Calculations on the band of the antisymmetric Si-N stretch of N bonded to Hf and two Si (one mode per cell) at the reacting site before the step N-HfCl2(NH2)* + NH3 → N-HfCl(NH2)2* + HCl (earlier: HfCl4 binds at N-H and loses Cl as HCl, then NH3 replaces the grafted group's Cl with NH2, releasing HCl) on β-Si3N4(0001) with 6.0 NH2 and 6.0 NH per nm² (1.5 nm² cell) with PBEsol (remark: such values missed their lab check in r2SCAN+rVV10) yield a harmonic frequency of 1052 1/cm.

With rev-vdW-DF2, we obtain for the band of the Ru-C stretch of C bonded to O and Ru (one mode per cell) at the reacting site after the step CoCp(CO)2 → Co(C5H5)(CO)* + CO* on Ru(0001) with no preadsorbed species (1.0 nm² cell) (remark: such values missed their lab check in r2SCAN+rVV10; the product may have lower forms) a harmonic frequency of 484 1/cm.

Calculations on N substituting for Se (NSe) in 2H-WSe2 (P63/mmc) (2H polytype, at the measured lattice, charge -1, C3v symmetry, local vibrational mode: the highest of 3, 2-fold degenerate) with HSE06 yield a harmonic vibrational frequency of 578 1/cm.

With PBEsol, we obtain for the band of the symmetric C-H stretch of CH3 bonded to N (2 modes per cell) at the reacting site after the step SiMe2(NMe2)2 → SiMe2(NMe2)* + NMe2* on bare α-Al2O3(0001) (1.4 nm² cell) (remark: such values missed their lab check in r2SCAN+rVV10; other bonds also changed, which the equation doesn't show; the product may have lower forms) an intensity-weighted band centre (harmonic) of 2938 1/cm.

Calculations on the band of the bend of GeH bonded to three Ge (one mode per cell) at the reacting site after the step SiH2Cl2(g) → SiHCl2* + H* (at the two atoms of one dimer (bare Ge and bare Ge)) on clean Ge(001)-(2×1) surface (2.6 nm² cell) with PBEsol (remark: the product may have lower forms) yield a harmonic frequency of 521 1/cm.

Calculations on the Be–As complex (BeGa–AsN) in wurtzite GaN (P63mc) (charge 0, Cs symmetry, local vibrational mode: the 2nd highest of 2, in a phonon gap) with RPBE at r2SCAN's lattice (remark: its lab check passed, but had no case like this) yield a harmonic vibrational frequency of 405 1/cm.

With rev-vdW-DF2, we obtain for the band of the symmetric La-O stretch of OH bonded to Hf and two La (mixed with the skeletal bend at Hf bonded to three Cl and three O; one mode per cell) at the reacting site after the step O-H* + HfCl4 → O-HfCl3* + HCl on La2O3(0001) (hexagonal, hydroxylated, 10.0 OH/nm²) (1.2 nm² cell) (remark: such values missed their lab check in r2SCAN+rVV10; one of several forms of this termination; the product may have lower forms; less sure, as it couples to atoms that were held) a harmonic frequency of 304 1/cm.

Calculations on the band of the Si-O stretch of O bonded to Hf and Si (the higher in wavenumber of 2 such; one mode per cell) at the reacting site after the step (O)2Hf(NEtMe)2* + H2O → (O)2Hf(NEtMe)(OH)* + HNEtMe (earlier: Hf(NEtMe)4 binds at O-H and loses NEtMe as HNEtMe, then the grafted group loses NEtMe as HNEtMe to another O-H) on amorphous SiO2 with 4.1 OH per nm² (1.5 nm² cell) with rev-vdW-DF2 (remark: such values missed their lab check in r2SCAN+rVV10; one small patch, and a learned potential made the glass; the product may have lower forms) yield a harmonic frequency of 1037 1/cm.